Calculated properties

| compound | symmetry | method | result |
|---|---|---|---|
| tetragonal Y<sub>3</sub>Rh<sub>2</sub>Sn | P4/mmm, No. 123 | r2SCAN | real relative permittivity (n² − k²) at 633 nm 0.94; dielectric loss factor ε″ at 633 nm wavelength 15 |
| monoclinic Tl<sub>6</sub>At<sub>5</sub>Br | C2/m, No. 12 | r²SCAN+rVV10 | ΔE<sub>hull</sub> 24 meV/atom; crystallographic density D<sub>x</sub> 7.68 g/cm³; formation enthalpy with spin-orbit coupling -0.492 eV per atom |
| Cs4Sn3Br10 | I4/mmm | HSE06 | theoretical minimum direct band gap 1.13 eV; theoretical energy gap including spin-orbit interaction 0.89 eV; theoretical min. direct gap (incl. SOC) 0.89 eV |
| Ba2CuSi | Amm2 | r2SCAN | Ba 5p electron count per atom (filled states) 6.0; Ba 5p-band center vs. E<sub>F</sub> (occupied states) -14.30 eV; Cu 3d electron count per atom (filled states) 9.8; Cu 3d-band center vs. E<sub>F</sub> (occupied states) -3.25 eV; Si 3p electron count per atom (filled states) 4.1; Si 3p-band center vs. E<sub>F</sub> (occupied states) -2.00 eV |
| orthorhombic Ba<sub>2</sub>CaS<sub>3</sub> | Immm, No. 71 | r²SCAN with spin–orbit coupling | VB split-off energy 0.13 eV; hole-band spin splitting 0.00 meV; linear spin-splitting coefficient for holes 0.00 eV Å; spin splitting of the conduction band 0.00 meV; k-linear conduction-band spin-splitting coefficient 0.00 eV Å |
| orthorhombic Mn<sub>2</sub>Si | Immm, No. 71 | r2SCAN | elastic stiffness constant C<sub>11</sub> 182 GPa; elastic stiffness constant C<sub>12</sub> 44.7 GPa; elastic stiffness constant C<sub>13</sub> 35.2 GPa; elastic stiffness constant C<sub>22</sub> 148 GPa; elastic stiffness constant C<sub>23</sub> 40.4 GPa; elastic stiffness constant C<sub>33</sub> 247 GPa |
| monoclinic Cu<sub>2</sub>CoB<sub>2</sub>O<sub>6</sub> | P2<sub>1</sub>/c, No. 14 | r²SCAN+U | O 2p electron count per atom (filled states) 5.1; occupied O 2p band centre relative to the VBM -4.16 eV |
| MnV(PO4)2 | P21/m | r²SCAN+U | theoretical E<sub>g</sub> 0.33 eV |
| monoclinic BaBiBS<sub>4</sub> | C2/m, No. 12 | r2SCAN | E(VB) − E(VB−1) 0.19 eV |
| tetragonal CeLuCu<sub>2</sub>O<sub>2</sub>Te<sub>2</sub> | P4mm, No. 99 | r2SCAN | formation energy -1.95 eV per atom |
| rhombohedral PtSe | R-3m, No. 166 | r²SCAN+rVV10 | ħω_p (intraband, unscreened) 5.85 eV; lowest bare plasma energy over all polarisations 4.66 eV; lowest bulk plasmon energy 16.09 eV; solar absorptance of an opaque sample 39 %; visible light transmittance of a 10 nm film 20 %; width of the energy range where the principal components of Re ε differ in sign 0.00 eV |
| PaHSeI | R3m | r²SCAN+rVV10 | ρλ product along the least favorable axis 196 ×10⁻¹⁶ Ω m²; degree of transport spin polarisation 100 % |